First-principles data

InAsF6 (space group R-3, #148), electrons by r2SCAN + spin-orbit coupling => (PF/τ)_max (300 K) 12 ×10¹⁰ W/(m K² s), (PF/τ)_max (600 K) 31 ×10¹⁰ W/(m K² s), (PF/τ)_max (900 K) 48 ×10¹⁰ W/(m K² s)
Ag6SiO4(SeO4) (space group I41/amd, #141), holes by HSE06 + spin-orbit coupling => (PF/τ)_max (300 K) 4.3 ×10¹⁰ W/(m K² s), (PF/τ)_max (600 K) 9.4 ×10¹⁰ W/(m K² s), (PF/τ)_max (900 K) 12 ×10¹⁰ W/(m K² s)
Cs2BeF4 (space group Pnma, #62), electrons by r2SCAN + spin-orbit coupling => (PF/τ)_max (300 K) 2.8 ×10¹⁰ W/(m K² s), (PF/τ)_max (600 K) 7.7 ×10¹⁰ W/(m K² s), (PF/τ)_max (900 K) 14 ×10¹⁰ W/(m K² s)
Y4Zr3O12 (space group P-1, #2), electrons by r2SCAN + spin-orbit coupling => (PF/τ)_max (300 K) 7.0 ×10¹⁰ W/(m K² s), (PF/τ)_max (600 K) 14 ×10¹⁰ W/(m K² s), (PF/τ)_max (900 K) 16 ×10¹⁰ W/(m K² s)